Computed values

Formula  Symmetry  Case  Functional  Remark  Result
Au2CuAgIn4Te8  Amm2  (001)-plane biaxial strain: +3%  r²SCAN  -  calculated band gap 0.00 eV
lanthanum disilicate  C2/m  -  CHGNet 0.3.0 (machine-learned potential)  doubtful: the cell is unstable against strain in DFT  G_Hill 32.70 GPa; aggregate Young's modulus Y (VRH) 89.23 GPa; ν (Hill average) 0.364; longitudinal wave speed cL in a polycrystal 5.845 km s⁻¹; shear sound speed (polycrystalline) 2.700 km s⁻¹; Debye temperature ΘD from the average sound velocity 367.1 K